Calculated properties

Task: estimate the r2SCAN meta-GGA result for the (211) surface of Mg3SnO in Pm-3m.
Answer: surface energy 0.76 J/m²

Task: estimate the r2SCAN meta-GGA result for the (100) surface of Fe5Pd7 in P4/mmm.
Answer: surface energy 1.89 J/m²

Task: estimate the r²SCAN+rVV10 result for the (1 1 -1) surface of palladium(II) selenate (PdSeO4) in C2/c.
Answer: surface energy 0.58 J/m²

Q: What does r²SCAN+rVV10 give for the (110) surface of Ba2ZnMoO6 in Fm-3m?
A: The surface energy is 1.12 J/m².

Q: What does r2SCAN meta-GGA give for the (011) surface of Mn3Ru13 in Amm2?
A: The surface energy is 2.67 J/m².

Task: estimate the r2SCAN meta-GGA result for the (1 3 0) surface of hafnium aluminum nitride (Hf3AlN) in Cmcm.
Answer: surface energy 1.95 J/m²

Task: estimate the r2SCAN meta-GGA result for the (211) surface of ZrWMo in Imma.
Answer: surface energy 2.92 J/m²

Q: What does r2SCAN meta-GGA give for the (01-12) surface of scandium hafnium nitride (Sc3Hf5N8) in R-3m?
A: The surface energy is 1.60 J/m².

Task: estimate the r²SCAN+rVV10 result for the (021) surface of Ge2TeS2 in Cc.
Answer: surface energy 0.16 J/m²

Task: estimate the r2SCAN meta-GGA result for the (0001) surface of moncheite (platinum ditelluride).
Answer: surface energy 0.08 J/m²

Q: What does r2SCAN meta-GGA give for the (110) surface of KH in Fm-3m?
A: The surface energy is 0.27 J/m².

Q: What does r²SCAN+U give for the (3 1 0) surface of antiferrodistortive strontium titanium trioxide?
A: The surface energy is 1.25 J/m².

Q: What does r²SCAN+rVV10 give for the (3 3 1) surface of In7GeIrO8 in F-43m?
A: The surface energy is 0.98 J/m².

Task: estimate the DFT (PBEsol) result for the (010) surface of Li6Au in Cmcm.
Answer: surface energy 0.58 J/m²

Task: estimate the DFT (PBEsol) result for the (001) surface of LaNiSi2 in Cmcm (no spin).
Answer: surface energy 1.49 J/m²

Q: What does r²SCAN+rVV10 give for the (001) surface of AgFeCl5 in C2/c?
A: The surface energy is 0.19 J/m².

Task: estimate the r2SCAN meta-GGA result for the (1 1 1) surface of Ca-Gd-Pt compound CaGdPt4 in F-43m.
Answer: surface energy 1.49 J/m²

Q: What does r2SCAN meta-GGA give for the (2 1 1) surface of barium neodymium gallium oxide (BaNdGaO4) in I4mm?
A: The surface energy is 1.08 J/m².

Q: What does r2SCAN meta-GGA give for the (0 0 1) surface of Li-Hf-Pd compound LiHfPd in P4/nmm?
A: The surface energy is 0.41 J/m².

Q: What does r2SCAN meta-GGA give for the (101) surface of SrP8 in P-1?
A: The surface energy is 0.51 J/m².

Task: estimate the r2SCAN meta-GGA result for the (1 0 1) surface of Ti3P-type Ta3Si.
Answer: surface energy 2.85 J/m²

Task: estimate the r²SCAN+rVV10 result for the (116) surface of Na3Cd5 in I-4m2 (remark: perhaps lowered by a distortion).
Answer: surface energy 0.50 J/m²

Task: estimate the r2SCAN meta-GGA result for the (3 3 1) surface of magnesium iridium antimonide (MgIrSb) in F-43m.
Answer: surface energy 1.05 J/m²

Task: estimate the r2SCAN meta-GGA result for the (1 1 -1) surface of Ge(TeO3)2 in P21/c.
Answer: surface energy 0.70 J/m²

Q: What does r2SCAN meta-GGA give for the (111) surface of Gd2ReO5 in P4/n?
A: The surface energy is 1.05 J/m².

Task: estimate the r2SCAN meta-GGA result for the (2 0 -1) surface of SrSn(PO4)2 in C2/c.
Answer: surface energy 0.90 J/m²

Q: What does r²SCAN+rVV10 give for the (1 0 0) surface of titanium vanadium oxide (TiV2O4) in Fd-3m?
A: The surface energy is 1.91 J/m².

Q: What does r2SCAN meta-GGA give for the (01-18) surface of hafnium palladium carbide (Hf4PdC3) in R-3m?
A: The surface energy is 1.74 J/m².

Task: estimate the r²SCAN+rVV10 result for the (0 1 0) surface of potassium manganese trichloride (KMnCl3) in Pnma.
Answer: surface energy 0.39 J/m²

Q: What does r²SCAN+U give for the (2 0 1) surface of neodymium copper oxide (Nd4Cu2O7) in C2/m?
A: The surface energy is 0.93 J/m².

Q: What does r2SCAN meta-GGA give for the (0 0 1) surface of Hf-Pd-Ag compound Hf4PdAg in P4/mmm?
A: The surface energy is 1.48 J/m².

Q: What does r²SCAN+rVV10 give for the (1 0 -1) surface of ZnHPO4·H2O in P1?
A: The surface energy is 0.53 J/m².